{"compound": "alpha-quartz silicon(IV) oxide", "space_group": "P3221", "system": "Al–Ge defect pair (Al_Si–Ge_Si), charge 0, spin 1/2, about C1 symmetry, nucleus: O with 1 Ge at 1.80 Å and 1 Al at 1.84 Å, with the most spin", "method": "DD-PBE0 on HSE06 geometries", "remark": "HSE06, which gave the structure, may spread the hole too far", "isotropic ¹⁷O HFCC [MHz]": -61.7, "¹⁷O dipolar hyperfine coupling T (A∥ = a_iso + 2T) [MHz]": -134, "oxygen-17 quadrupole coupling constant (QCC) [MHz]": -14.2, "net unpaired spin inside the atomic Voronoi polyhedron [electrons]": 0.901}
{"compound": "monoclinic hafnium(IV) oxide", "system": "Si–H defect pair (Si_Hf–H_i), charge 0, spin 1/2, about C1 symmetry, nucleus: O with 1 Si at 1.64 Å and 2 Hf at 2.11 to 2.21 Å, 1.64 Å from the atom with the most spin", "method": "DD-PBE0 on HSE06 geometries", "remark": "this charge is never the stable one", "isotropic ¹⁷O HFCC [MHz]": -43.9, "¹⁷O dipolar hyperfine coupling T (A∥ = a_iso + 2T) [MHz]": -8.56, "oxygen-17 quadrupole coupling constant (QCC) [MHz]": -3.19, "net unpaired spin inside the atomic Voronoi polyhedron [electrons]": 0.049}